We ran HSE06 + spin-orbit coupling on the junction between Si₀.₁₂₅Ge₀.₇₅Sn₀.₁₂₅ and Si on a (001) Si₀.₇₁₈₇₅Ge₀.₂₈₁₂₅ substrate and found that its conduction band offset E_c(Si) − E_c(Si₀.₁₂₅Ge₀.₇₅Sn₀.₁₂₅) is -0.410 eV, its valence band offset E_v(Si₀.₁₂₅Ge₀.₇₅Sn₀.₁₂₅) − E_v(Si) is 1.04 eV, its calculated bandgap of Si₀.₁₂₅Ge₀.₇₅Sn₀.₁₂₅ is 0.312 eV and its calculated bandgap of Si is 0.940 eV.
We ran HSE06 + spin-orbit coupling on the junction between In₀.₁₂₅Ga₀.₈₇₅As₀.₂₅Sb₀.₇₅ and InₓAl₁₋ₓSb (x = 0.25) on a (001) InAs substrate and found that its conduction band offset E_c(In₀.₂₅Al₀.₇₅Sb) − E_c(In₀.₁₂₅Ga₀.₈₇₅As₀.₂₅Sb₀.₇₅) is 0.740 eV, its valence band offset E_v(In₀.₁₂₅Ga₀.₈₇₅As₀.₂₅Sb₀.₇₅) − E_v(In₀.₂₅Al₀.₇₅Sb) is 0.142 eV, its calculated bandgap of In₀.₁₂₅Ga₀.₈₇₅As₀.₂₅Sb₀.₇₅ is 0.344 eV and its calculated bandgap of In₀.₂₅Al₀.₇₅Sb is 1.23 eV.
When the junction between GaP₁₋ₓSbₓ (x = 0.6875) and InₓAl₁₋ₓP (x = 0.0625) on a (110) In₀.₀₈₁₅Ga₀.₉₁₈₅As substrate is calculated with HSE06 + spin-orbit coupling, the conduction band offset E_c(In₀.₀₆₂₅Al₀.₉₃₇₅P) − E_c(GaP₀.₃₁₂₅Sb₀.₆₈₇₅) is -0.118 eV, the valence band offset E_v(GaP₀.₃₁₂₅Sb₀.₆₈₇₅) − E_v(In₀.₀₆₂₅Al₀.₉₃₇₅P) is 1.62 eV and the calculated bandgap of In₀.₀₆₂₅Al₀.₉₃₇₅P is 2.01 eV.
When In0.375Ga0.625As0.125Sb0.875/In0.375Al0.625As0.4375Sb0.5625 on GaSb(001) is calculated with HSE06 + spin-orbit coupling, the conduction band offset E_c(In₀.₃₇₅Al₀.₆₂₅As₀.₄₃₇₅Sb₀.₅₆₂₅) − E_c(In₀.₃₇₅Ga₀.₆₂₅As₀.₁₂₅Sb₀.₈₇₅) is 0.369 eV, the valence band offset E_v(In₀.₃₇₅Ga₀.₆₂₅As₀.₁₂₅Sb₀.₈₇₅) − E_v(In₀.₃₇₅Al₀.₆₂₅As₀.₄₃₇₅Sb₀.₅₆₂₅) is 0.537 eV, the calculated bandgap of In₀.₃₇₅Ga₀.₆₂₅As₀.₁₂₅Sb₀.₈₇₅ is 0.300 eV and the calculated bandgap of In₀.₃₇₅Al₀.₆₂₅As₀.₄₃₇₅Sb₀.₅₆₂₅ is 1.21 eV.
We ran HSE06 + spin-orbit coupling on GaAs0.0625Sb0.9375/AlAs on In0.475Al0.525As(001) and found that its conduction band offset E_c(AlAs) − E_c(GaAs₀.₀₆₂₅Sb₀.₉₃₇₅) is -0.282 eV, its valence band offset E_v(GaAs₀.₀₆₂₅Sb₀.₉₃₇₅) − E_v(AlAs) is 1.28 eV, its calculated bandgap of GaAs₀.₀₆₂₅Sb₀.₉₃₇₅ is 0.668 eV and its calculated bandgap of AlAs is 1.67 eV.
When CdSe/Zn0.3125Mg0.6875Te on Zn0.3125Mg0.6875Te(110) is calculated with HSE06 + spin-orbit coupling, the conduction band offset E_c(Zn₀.₃₁₂₅Mg₀.₆₈₇₅Te) − E_c(CdSe) is 1.61 eV, the valence band offset E_v(CdSe) − E_v(Zn₀.₃₁₂₅Mg₀.₆₈₇₅Te) is -0.166 eV, the calculated bandgap of CdSe is 1.10 eV and the calculated bandgap of Zn₀.₃₁₂₅Mg₀.₆₈₇₅Te is 2.55 eV.
Experimentally, the interface of Ge with Si has a valence band offset of 0.78 eV (Ge's edge is the higher, unstrained, derived from SiGe alloys assuming core levels as reference, spatially resolved EELS). Experimentally, the interface of Ge with Si (amorphous) has a conduction band offset of 0.5 eV (Si's edge is the higher, film, a-Si/a-Ge, from optical gaps and measured zero valence offset). When the junction between Ge and Si on a (001) Si₀.₆₂₅Ge₀.₃₇₅ substrate is calculated with HSE06 + spin-orbit coupling, the conduction band offset E_c(Si) − E_c(Ge) is -0.628 eV, the valence band offset E_v(Ge) − E_v(Si) is 0.854 eV, the calculated bandgap of Ge is 0.649 eV and the calculated bandgap of Si is 0.875 eV.
When the junction between β-Ga₂O₃ and β-(AlₓGa₁₋ₓ)₂O₃ (x = 0.75) on a (2̄01) β-AlGaO₃ substrate is calculated with a dielectric-dependent hybrid + spin-orbit coupling, the conduction band offset E_c(β-Al₁.₅Ga₀.₅O₃) − E_c(β-Ga₂O₃) is 1.27 eV, the calculated bandgap of β-Ga₂O₃ is 5.24 eV and the calculated bandgap of β-Al₁.₅Ga₀.₅O₃ is 6.93 eV.
When the junction between Al₀.₀₆₂₅Ga₀.₉₃₇₅As₀.₄₃₇₅Sb₀.₅₆₂₅ and InₓAl₁₋ₓAs (x = 0.0625) on a (001) InP substrate is calculated with HSE06 + spin-orbit coupling, the conduction band offset E_c(In₀.₀₆₂₅Al₀.₉₃₇₅As) − E_c(Al₀.₀₆₂₅Ga₀.₉₃₇₅As₀.₄₃₇₅Sb₀.₅₆₂₅) is 0.0755 eV, the valence band offset E_v(Al₀.₀₆₂₅Ga₀.₉₃₇₅As₀.₄₃₇₅Sb₀.₅₆₂₅) − E_v(In₀.₀₆₂₅Al₀.₉₃₇₅As) is 0.807 eV, the calculated bandgap of Al₀.₀₆₂₅Ga₀.₉₃₇₅As₀.₄₃₇₅Sb₀.₅₆₂₅ is 0.777 eV and the calculated bandgap of In₀.₀₆₂₅Al₀.₉₃₇₅As is 1.66 eV.
When In0.25Ga0.75As0.25Sb0.75/GaSb on InAs(001) is calculated with HSE06 + spin-orbit coupling, the conduction band offset E_c(GaSb) − E_c(In₀.₂₅Ga₀.₇₅As₀.₂₅Sb₀.₇₅) is 0.339 eV, the valence band offset E_v(In₀.₂₅Ga₀.₇₅As₀.₂₅Sb₀.₇₅) − E_v(GaSb) is -0.0753 eV, the calculated bandgap of In₀.₂₅Ga₀.₇₅As₀.₂₅Sb₀.₇₅ is 0.347 eV and the calculated bandgap of GaSb is 0.610 eV.
When CdTe/Cd0.375Mg0.625Te on CdTe(001) is calculated with HSE06 + spin-orbit coupling, the conduction band offset E_c(Cd₀.₃₇₅Mg₀.₆₂₅Te) − E_c(CdTe) is 0.558 eV, the valence band offset E_v(CdTe) − E_v(Cd₀.₃₇₅Mg₀.₆₂₅Te) is 0.394 eV, the calculated bandgap of CdTe is 1.27 eV and the calculated bandgap of Cd₀.₃₇₅Mg₀.₆₂₅Te is 2.22 eV.
We ran HSE06 + spin-orbit coupling on the junction between In₀.₄₃₇₅Ga₀.₅₆₂₅As₀.₄₃₇₅Sb₀.₅₆₂₅ and AlSb on a (001) InAs substrate and found that its conduction band offset E_c(AlSb) − E_c(In₀.₄₃₇₅Ga₀.₅₆₂₅As₀.₄₃₇₅Sb₀.₅₆₂₅) is 0.889 eV, its valence band offset E_v(In₀.₄₃₇₅Ga₀.₅₆₂₅As₀.₄₃₇₅Sb₀.₅₆₂₅) − E_v(AlSb) is 0.224 eV, its calculated bandgap of In₀.₄₃₇₅Ga₀.₅₆₂₅As₀.₄₃₇₅Sb₀.₅₆₂₅ is 0.307 eV and its calculated bandgap of AlSb is 1.42 eV.
We ran HSE06 + spin-orbit coupling on the junction between InₓGa₁₋ₓAs (x = 0.9375) and In₀.₃₁₂₅Al₀.₆₈₇₅As₀.₈₇₅P₀.₁₂₅ on a (001) AlAs₀.₃₇₅Sb₀.₆₂₅ substrate and found that its conduction band offset E_c(In₀.₃₁₂₅Al₀.₆₈₇₅As₀.₈₇₅P₀.₁₂₅) − E_c(In₀.₉₃₇₅Ga₀.₀₆₂₅As) is 0.963 eV, its valence band offset E_v(In₀.₉₃₇₅Ga₀.₀₆₂₅As) − E_v(In₀.₃₁₂₅Al₀.₆₈₇₅As₀.₈₇₅P₀.₁₂₅) is 0.275 eV, its calculated bandgap of In₀.₉₃₇₅Ga₀.₀₆₂₅As is 0.334 eV and its calculated bandgap of In₀.₃₁₂₅Al₀.₆₈₇₅As₀.₈₇₅P₀.₁₂₅ is 1.57 eV.
We ran HSE06 + spin-orbit coupling on the junction between InₓGa₁₋ₓSb (x = 0.375) and InₓAl₁₋ₓSb (x = 0.125) on a (001) In₀.₁₂₅Al₀.₈₇₅Sb substrate and found that its conduction band offset E_c(In₀.₁₂₅Al₀.₈₇₅Sb) − E_c(In₀.₃₇₅Ga₀.₆₂₅Sb) is 0.766 eV, its valence band offset E_v(In₀.₃₇₅Ga₀.₆₂₅Sb) − E_v(In₀.₁₂₅Al₀.₈₇₅Sb) is 0.440 eV, its calculated bandgap of In₀.₃₇₅Ga₀.₆₂₅Sb is 0.283 eV and its calculated bandgap of In₀.₁₂₅Al₀.₈₇₅Sb is 1.49 eV.
We ran a dielectric-dependent hybrid + spin-orbit coupling on the junction between β-Ga₂O₃ and β-(AlₓGa₁₋ₓ)₂O₃ (x = 0.75) on a (001) β-Al₀.₅Ga₁.₅O₃ substrate and found that its conduction band offset E_c(β-Al₁.₅Ga₀.₅O₃) − E_c(β-Ga₂O₃) is 1.32 eV, its calculated bandgap of β-Ga₂O₃ is 5.15 eV and its calculated bandgap of β-Al₁.₅Ga₀.₅O₃ is 6.75 eV.
We ran HSE06 + spin-orbit coupling on the junction between In₀.₅₆₂₅Al₀.₀₆₂₅Ga₀.₃₇₅As and In₀.₅₆₂₅Al₀.₁₈₇₅Ga₀.₂₅P on a (001) InP substrate and found that its conduction band offset E_c(In₀.₅₆₂₅Al₀.₁₈₇₅Ga₀.₂₅P) − E_c(In₀.₅₆₂₅Al₀.₀₆₂₅Ga₀.₃₇₅As) is 0.593 eV, its valence band offset E_v(In₀.₅₆₂₅Al₀.₀₆₂₅Ga₀.₃₇₅As) − E_v(In₀.₅₆₂₅Al₀.₁₈₇₅Ga₀.₂₅P) is 0.348 eV, its calculated bandgap of In₀.₅₆₂₅Al₀.₀₆₂₅Ga₀.₃₇₅As is 0.691 eV and its calculated bandgap of In₀.₅₆₂₅Al₀.₁₈₇₅Ga₀.₂₅P is 1.63 eV.
When In0.1875Ga0.8125As0.25Sb0.75/AlAs on In0.9375Al0.0625P(001) is calculated with HSE06 + spin-orbit coupling, the conduction band offset E_c(AlAs) − E_c(In₀.₁₈₇₅Ga₀.₈₁₂₅As₀.₂₅Sb₀.₇₅) is 0.0208 eV, the valence band offset E_v(In₀.₁₈₇₅Ga₀.₈₁₂₅As₀.₂₅Sb₀.₇₅) − E_v(AlAs) is 1.20 eV, the calculated bandgap of In₀.₁₈₇₅Ga₀.₈₁₂₅As₀.₂₅Sb₀.₇₅ is 0.459 eV and the calculated bandgap of AlAs is 1.68 eV.
We ran HSE06 + spin-orbit coupling on the junction between InₓGa₁₋ₓAs (x = 0.125) and In₀.₁₈₇₅Al₀.₅₆₂₅Ga₀.₂₅As on a (001) GaAs substrate and found that its conduction band offset E_c(In₀.₁₈₇₅Al₀.₅₆₂₅Ga₀.₂₅As) − E_c(In₀.₁₂₅Ga₀.₈₇₅As) is 0.454 eV, its valence band offset E_v(In₀.₁₂₅Ga₀.₈₇₅As) − E_v(In₀.₁₈₇₅Al₀.₅₆₂₅Ga₀.₂₅As) is 0.300 eV, its calculated bandgap of In₀.₁₂₅Ga₀.₈₇₅As is 1.09 eV and its calculated bandgap of In₀.₁₈₇₅Al₀.₅₆₂₅Ga₀.₂₅As is 1.84 eV.
We ran HSE06 + spin-orbit coupling on the junction between HgₓCd₁₋ₓTe (x = 0.6875) and Cd₀.₈₇₅Mg₀.₁₂₅Se₀.₃₇₅Te₀.₆₂₅ on a (001) CdTe substrate and found that its conduction band offset E_c(Cd₀.₈₇₅Mg₀.₁₂₅Se₀.₃₇₅Te₀.₆₂₅) − E_c(Hg₀.₆₈₇₅Cd₀.₃₁₂₅Te) is 0.656 eV, its valence band offset E_v(Hg₀.₆₈₇₅Cd₀.₃₁₂₅Te) − E_v(Cd₀.₈₇₅Mg₀.₁₂₅Se₀.₃₇₅Te₀.₆₂₅) is 0.473 eV, its calculated bandgap of Hg₀.₆₈₇₅Cd₀.₃₁₂₅Te is 0.105 eV and its calculated bandgap of Cd₀.₈₇₅Mg₀.₁₂₅Se₀.₃₇₅Te₀.₆₂₅ is 1.23 eV.
When the junction between AlₓGa₁₋ₓN (x = 0.625) and AlₓGa₁₋ₓN (x = 0.5625) on a (0001) GaN substrate is calculated with HSE06 + spin-orbit coupling, the conduction band offset E_c(Al₀.₅₆₂₅Ga₀.₄₃₇₅N) − E_c(Al₀.₆₂₅Ga₀.₃₇₅N) is -0.0977 eV, the calculated bandgap of Al₀.₆₂₅Ga₀.₃₇₅N is 4.31 eV and the calculated bandgap of Al₀.₅₆₂₅Ga₀.₄₃₇₅N is 4.22 eV.
When the junction between β-Al₀.₅In₀.₂₅Ga₁.₂₅O₃ and β-Al₁.₅In₀.₂₅Ga₀.₂₅O₃ on a (2̄01) β-Al₀.₇₅Ga₁.₂₅O₃ substrate is calculated with a dielectric-dependent hybrid + spin-orbit coupling, the conduction band offset E_c(β-Al₁.₅In₀.₂₅Ga₀.₂₅O₃) − E_c(β-Al₀.₅In₀.₂₅Ga₁.₂₅O₃) is 0.764 eV, the calculated bandgap of β-Al₀.₅In₀.₂₅Ga₁.₂₅O₃ is 5.25 eV and the calculated bandgap of β-Al₁.₅In₀.₂₅Ga₀.₂₅O₃ is 6.37 eV.